Formula, Space group, System, Functional, Result
SnPb6S3Se4, P1, "neutral S on the Pb site (S_Pb) (site 1 of 6), 28-site supercell", HSE, theoretical widest gap near the Fermi level 0.561 eV; theoretical gap between filled and empty levels 0.561 eV
Zn8IrMg3, Cm, "neutral C interstitial (C_i), 36-site supercell", DFT-LDA, density of states within about 0.4 eV of the Fermi level 0.244 states/eV per atom
SrAg3Ga2, C2/m, "(100) surface, 14.8 Å film", r²SCAN, surface energy 0.80 J/m2
Sc2S2BrI, Pmm2, -, TASK, theoretical band gap 2.65 eV